Computed values

When cadmium on the magnesium site (Cd_Mg) in In2Mg (space group I4/mmm, no. 139) (sublattice concentration 1/9) is calculated with LDA (remark: doubtful: it includes the strain energy of another functional's geometry), the energy of substitution is 0.2 eV.
We ran r2SCAN+D3(BJ)-ATM on ruthenium on the hafnium site (Ru_Hf) (15-fold site) in AlHf3N (space group Cmcm, no. 63) (sublattice concentration 1/18) and found that its energy of substitution is 1.6 eV.
We ran HSE on arsenic on the phosphorus site (As_P) in a sheet of Cl2PRh (sublattice concentration 1/9) and found that its energy of substitution is 0.5 eV.
When Zr substituting for Nb in Sc2NbSi2 (space group P4/mbm) (1 in 6) is calculated with r2SCAN+SOC, the energy of substitution is -0.2 eV.
We ran WC on scandium on the silver site (Sc_Ag) in chalcopyrite silver thioaluminate (sublattice concentration 1/8) (remark: doubtful: it includes the strain energy of another functional's geometry) and found that its energy of substitution is -0.3 eV.
We ran MS-PBEl on lead on the indium site (Pb_In) in In2ZnZr3 (space group P4/mmm, no. 123) (sublattice concentration 1/18) (remark: doubtful: it includes the strain energy of another functional's geometry) and found that its energy of substitution is 0.4 eV.
When germanium on the gallium site (Ge_Ga) in GaMoNbTi (space group P4mm, no. 99) (sublattice concentration 1/8) is calculated with HSE, the energy of substitution is -0.1 eV.
When germanium on the silver site (Ge_Ag) in AgCNO (space group P21/m, no. 11) (sublattice concentration 1/8) is calculated with r2SCAN+rVV10, the energy of substitution is 1.4 eV.